{"compound": "Co3GaTi2", "space_group": "P63/mmc, hexagonal", "method": "SevenNet-0 (machine-learned potential)", "formation energy from the elements [eV per atom]": -0.45}
{"compound": "C3N2NbZr4", "space_group": "Imm2, orthorhombic", "method": "r2SCAN", "remark": "doubtful", "formation energy from the elements [eV per atom]": -1.38}
{"compound": "K2PtCl6-type rubidium hexachlorotellurate", "expt.": "formation enthalpy -1237 kJ/mol, or -1.425 eV/atom (single crystal, 298 K)", "method": "LDA", "remark": "doubtful: it includes the strain energy of another functional's geometry", "formation energy from the elements [eV per atom]": -1.46}
{"compound": "MoTe8Zr", "space_group": "P422, tetragonal", "method": "PBEsol", "formation energy from the elements [eV per atom]": -0.37}
{"compound": "AsBrMg2", "space_group": "R3m, rhombohedral", "method": "PBEsol", "formation energy from the elements [eV per atom]": -0.74}
{"compound": "PdTe2 (palladium ditelluride)", "space_group": "Pa-3, cubic", "expt.": "PdTe2 (P-3m1): formation enthalpy -75.75 kJ/mol (298.15 K, solution calorimetry)", "method": "r2SCAN", "remark": "doubtful: it includes the strain energy of another functional's geometry", "formation energy from the elements [eV per atom]": -0.30}
{"compound": "ordered Hf0.5Zr0.5Se2", "space_group": "C2/m, monoclinic", "method": "PBE+D3(BJ)", "formation energy from the elements [eV per atom]": -1.34}
{"compound": "Ga3SeS2", "space_group": "C2/m", "system": "sheet, 1 layer", "method": "vdW-DF-cx", "remark": "doubtful: it includes the strain energy of another functional's geometry", "formation energy from the elements [eV per atom]": -0.65}
{"compound": "Ge2LaNi2", "space_group": "I4/mmm, tetragonal", "method": "LDA", "remark": "doubtful: it includes the strain energy of another functional's geometry", "formation energy from the elements [eV per atom]": -0.73}
{"compound": "BaNi2Sb2Ti", "space_group": "R3m, rhombohedral", "method": "MACE-MPA-0 (machine-learned potential)", "formation energy from the elements [eV per atom]": -0.61}
{"compound": "ordered In0.5Al0.5As0.375P0.125Sb0.5", "space_group": "R3m, rhombohedral", "method": "SevenNet-l3i5+D3(BJ) (machine-learned potential)", "formation energy from the elements [eV per atom]": -0.17}
{"compound": "LuNi4P2", "space_group": "P42/mnm, tetragonal", "method": "MACE-MPA-0 (machine-learned potential)", "formation energy from the elements [eV per atom]": -0.84}